the reaction SiOC(CH3)(CHC(CH3)(O))* → acac* + Si* on Si-terminated CoSi2(111), acac: acetylacetonate by rev-vdW-DF2 (remark: not checked against measurements) => reaction energy for separately adsorbed reactants and products 0.23 eV
(2×1)-reconstructed Ge(100) surface with each dimer atom capped by a single H, etch step (*Ge)2(*GeH)GeH + F(g) → (*Ge)2(*GeH)Ge• + HF(g) (F• taking H), simulation cell of 1.28 nm² by HSE06-D3(BJ)//r2SCAN+rVV10 (remark: its k-points omit Γ, so the gap may be too wide) => theoretical band gap of the thin slab before the reaction step, including surface states 1.74 eV, vacuum-referenced highest occupied eigenvalue of the slab prior to the step -5.12 eV, lowest unoccupied level of the slab relative to the vacuum level before reaction -3.38 eV, theoretical thin-slab band gap including surface states after the reaction step and removal of any gaseous product 1.11 eV, highest occupied energy level of the slab relative to vacuum after the reaction step and removal of any gaseous product -5.12 eV, E$_{LUMO}$ of the reacted slab (E$_{vac}$ = 0, any gas product removed) -4.00 eV
the gas-phase oxidative addition Ir(CH2CHCH2)(CO)3 + H2O → IrH(CH2CHCH2)(OH)(CO)3 by transition-state theory with Eckart tunneling on ωB97M-V//ωB97X-D3(BJ) (remark: this method missed its lab check on rates; may be far slower at low pressure) => log10 of the per-collision reaction probability at 100 °C in the high-pressure limit -29.8, log10 of the per-collision reaction probability at 200 °C in the high-pressure limit -24.5, log10 of the per-collision reaction probability at 300 °C in the high-pressure limit -21.0, log10 of the per-collision reaction probability at 400 °C in the high-pressure limit -18.4
gallium arsenide in F-43m, shear displacement of 1/2[1-10] across the (111) slip plane, shuffle set by HSE06 on r2SCAN geometries (remark: not checked against measurements; the cell has little or no gap) => unstable stacking fault energy γ$_{usf}$ with relaxation only normal to the slip plane 1347 mJ/m²
water-induced Si-C bond scission in the Si(OH)$_2$F-CH$_2$SiH$_3$ cluster model of SiC or SiCO in aqueous solution, model with 3 extra explicit waters, reacting associatively in pure water by DLPNO-CCSD(T)/CBS//B3LYP-D4 plus ωB97M-V/SMD solvation (remark: this method missed its lab check; in ωB97M-V/SMD it lies below a neighboring minimum, so is no barrier from that side) => G(TS1) − ΣG(isolated reactants) at 25 °C (Si–O bond formation and 3 H transfers) 92.9 kJ/mol
acetylacetone (enol) adsorbed on bare cubic TaN(100), distorted, coverage 0.65 per nm², intact by vdW-DF2 (remark: the thin slab distorts; the surface is metastable, as it has a lower form; at best metastable, as a reacted form is lower in r2SCAN+rVV10) => shortest bond from adsorbate O to surface Ta 2.07 Å
the gas-phase reaction Sc(NMe2)3 + NH3 → Sc(NH2)(NMe2)2 + HNMe2 by ωB97M-V//PBE0-D3(BJ) (remark: not checked against measurements) => enthalpy of reaction at 298 K -4.1 kJ/mol, Gibbs free energy change of the reaction at 298 K and 1 bar -13 kJ/mol, Gibbs free energy change of the reaction at 500 K and 1 bar -21 kJ/mol, Gibbs free energy change of the reaction at 700 K and 1 bar -29 kJ/mol
gas-phase dissociative ionization e⁻ + AsH2(NMe2) → AsH(NMe2)⁺ + H + 2 e⁻ by B2GP-PLYP-D3(BJ)//ωB97X-D3(BJ) (remark: not checked against measurements) => E$_{th}$ (thermochemical, 0 K) 9.44 eV